Formula & Space group & Case & Method & Result & experiment \\
\hline
TlCu16Ga7B8S32 & P-4 & - & r2SCANh & average volume per atom 16.5 Å³ per atom & - \\
Sn$_6$PtY$_2$ & No. 65 & - & r²SCAN & average volume per atom 25.1 Å³ per atom & - \\
RbPt3In5Ga & R-3m & - & r2SCAN+rVV10 & magnetization M 0.00 Bohr magnetons per atom & - \\
ordered Ge$_{0.25}$Si$_{0.75}$C & No. 121 & - & r²SCAN & ρ$_{calc}$ 3.97 g/cm³; energy above the convex hull of competing phases 94 meV/atom; cohesive energy E$_c$ 6.17 eV atom⁻¹ & - \\
ordered Sc$_2$Te$_{0.5}$S$_{2.5}$ & No. 12 & - & r²SCAN & formation energy per atom -2.04 eV atom⁻¹ & - \\
(531) Ag$_2$Tb$_5$Sb surface & No. 69 & - & r2SCAN+rVV10 & E$_{surf}$ 1.16 J/m^2 & - \\
SnK$_4$Se$_4$ & No. 218 & - & r2SCAN+rVV10 & rigidity modulus 9 GPa; E 23 GPa & - \\
KLiAu & P4/nmm & - & r²SCAN & average volume per atom 27.0 Å³ per atom & - \\
MoTa$_7$N$_8$ & No. 44 & - & r²SCAN & rigidity modulus 253 GPa; E 616 GPa & - \\
LuSc2Ge3 & Cmcm & - & r²SCAN & average volume per atom 19.7 Å³ per atom & - \\
Li2MgHf2N4 & R-3m & (0001) surface & r²SCAN & E$_{surf}$ 0.50 J/m^2 & - \\
Cu$_6$Ni$_8$Co & No. 164 & - & r²SCAN & average volume per atom 10.9 Å³ per atom & - \\
TiMnGe & Pnma & - & r²SCAN & average volume per atom 15.1 Å³ per atom & - \\
(001) La$_3$Ba$_2$AsSe$_2$S$_2$ surface & No. 139 & - & r²SCAN & E$_{surf}$ 0.34 J/m^2 & - \\
FeMg$_7$Si$_4$O$_{16}$ & No. 2 & - & r2SCAN+U & average volume per atom 10.4 Å³ per atom & - \\
Mg$_6$Y$_6$N$_4$Se$_7$Br$_2$F$_2$ & No. 12 & - & r²SCAN & ρ$_{calc}$ 4.67 g/cm³; energy above the convex hull of competing phases 54 meV/atom; cohesive energy E$_c$ 4.82 eV atom⁻¹ & - \\
rock-salt InAs & Fm-3m & (110) surface & r²SCAN & E$_{vac}$ − E$_F$ 4.51 eV & InAs (F-43m): work function 4.9 eV (single crystal, (110) face, cleaved facet) \\
ReWSrNaO$_8$ & No. 82 & - & r²SCAN & formation energy per atom -2.41 eV atom⁻¹ & - \\
Pt$_3$Si$_7$ & No. 229 & - & r²SCAN & magnetization M 0.00 Bohr magnetons per atom & - \\
GdCuHg6Cd8Te8Se8 & #6 & - & r2SCAN+rVV10 & formation energy per atom -0.49 eV atom⁻¹ & - \\
Pd$_2$Ti$_3$C$_2$ & No. 166 & - & r²SCAN & average volume per atom 12.7 Å³ per atom & - \\
W$_2$O$_5$ & No. 2 & - & r²SCAN & formation energy per atom -2.21 eV atom⁻¹ & W2O5 (phase not stated): formation enthalpy -337.9 kcal/mol (298 K) \\
PbTcO3 & C2/c & - & r²SCAN & ρ$_{calc}$ 9.03 g/cm³; energy above the convex hull of competing phases 33 meV/atom; cohesive energy E$_c$ 5.00 eV atom⁻¹ & - \\
IrNiSi$_4$ & No. 41 & - & r²SCAN & average volume per atom 13.7 Å³ per atom & - \\